DFT results

* Na2Li3SbO5 (Cm): SCAN (remark: doubtful: it includes the strain energy of another functional's geometry) mixing enthalpy with respect to C2/m Li5SbO5 and C2/m Na5SbO5 59.16 meV atom⁻¹
* CsF4InK2 (Cm, No. 8): DD-r²SCANH calculated bandgap energy 5.8 eV
* Ga3BN3P (P3m1): r²SCAN a 3.182 Å, c 10.55 Å
* PtFeO2 (R-3m), (11-20) surface, 4.2 Å film: HSE (remark: doubtful: the run may have ended in a false, metastable or unconverged electronic or spin state) work function Φ 4.7 eV
* PbSSeSn (R-3m, No. 166): r²SCAN volume per atom 27 Å³ per atom
* AsAuN2Ti4 (P-6m2, No. 187), (11-20) face, film 7.7 angstroms in thickness: GGA-PBEsol surface energy γ 2.0 J/m^2
* CrRu2Zn (P4/mmm, No. 123): GGA-PBEsol a 2.880 Å, c 6.171 Å
* CrO4Pd (I4_1md, No. 109), (110) face, film 8.9 angstroms in thickness: HSE maximum site-projected spin moment 1.850 Bohr magnetons
* FeRbSe2 (C2/c, No. 15), neutral Rb-site vacancy (V_{Rb}), 32-site supercell: LDA (remark: doubtful) total spin moment m_s of the cell 0.421 Bohr magnetons, maximum site-projected spin moment 3.163 Bohr magnetons
* CdGe4Mg7O16 (C222_1, No. 20), intermediate pair configuration: r²SCAN calculated widest gap in the density of states around E_F 3.379 eV, calculated ε(lowest unoccupied) − ε(highest occupied) 3.379 eV
* IOSc (C2/m, No. 12), sheet, 1-layer slab: rVV10 m_h* (harmonic average over directions) 0.474 m₀
* Rh3Ni2 (I4/mmm): PBEsol+DMFT largest long-lived d-shell local moment in the paramagnetic state 0.211 Bohr magnetons, largest instantaneous d-shell magnetic moment 1.304 Bohr magnetons
* AgHfS4Sc (Imma, No. 74): LDA effective mass of electrons 0.25 m₀
* α-Ge3N4, Cr at the Ge position (Cr_{Ge}) (site 2 of 2), 1 out of 12: r²SCAN total spin moment m_s of the cell 2 Bohr magnetons
* AlCaCu2 (R3m, No. 160), (11-20) face, film 8.3 angstroms in thickness: HSE12s work function Φ 3.7 eV
* Pd3Sc2Y (P4/mmm, No. 123), (110) face, film 7.1 angstroms in thickness: r²SCAN N(E) within ~0.2 eV of E_F 0.648 states/eV per atom
* TiIrCuAl6 (P4mm): BLYP N(E) within ~0.4 eV of E_F 0.442 states/eV per atom
* Ba5O14V5 (P-3m1, No. 164), Zr at the vanadium position (Zr_{V}) (site 2 of 3), 1 out of 5: GGA-PBEsol N(E) within ~0.4 eV of E_F 0.348 states/eV per atom, near-E_F spin polarization 71.11 %, total spin moment m_s of the cell 4 Bohr magnetons, maximum site-projected spin moment 1.172 Bohr magnetons
* C2OZr6 (Pnnm, No. 58), (010) face, film 8.5 angstroms in thickness: GGA-PBEsol N(E) within ~0.2 eV of E_F 1.014 states/eV per atom
* STe7W4 (Pm, No. 6), As at the Te position (As_{Te}) (site 6 of 7), 1 out of 14: r²SCAN (remark: doubtful: the moment doesn't fit the electron count, so bands are partly filled on this k-mesh) total spin moment m_s of the cell 0.750 Bohr magnetons, maximum site-projected spin moment 0.147 Bohr magnetons
* AsP5S2Sc8 (Immm, No. 71): HSE (remark: doubtful: it includes the strain energy of another functional's geometry) ΔE_f -1.8 eV atom⁻¹
* MgIn6Sn2 (P-3m1): LDA (remark: doubtful) N(E) within ~0.2 eV of E_F 0.390 states/eV per atom
* Rb3KAg2P2 (Pm), neutral K-on-Rb antisite (site 1 of 3), 32-atom cell, from the pure elements: r²SCAN+rVV10 defect formation energy 0.0 eV
* Ca3Pt4Si2 (C2/m, No. 12), neutral Pt-site vacancy (V_{Pt}) (9-fold site), 27-site supercell: GGA-PBEsol N(E) within ~0.4 eV of E_F 0.480 states/eV per atom